Calculated properties

Within RPBE ΔSCF on r2SCAN+rVV10 geometries, a surface Ir atom (bonded to 9 Ir, and to Br and Ti of the adsorbate; 1.2 Å below the adsorbate-free surface's top heavy atom) beside intact adsorbed TiBr4 on (111) surface of iridium with 25% of its fcc hollows occupied by oxygen in a 2×2 superstructure (coverage 0.98 × 10¹⁴ cm⁻²) (remark: its lab check passed, but had no case like this; at best metastable, as a reacted form is lower; a bond of the surface opens) is found to have an E_B(Ir 4f7/2) (E_F = 0, calibrated to one experimental line) of 60.53 eV and a ΔBE(Ir 4f7/2) vs. the substrate peak of -0.28 eV.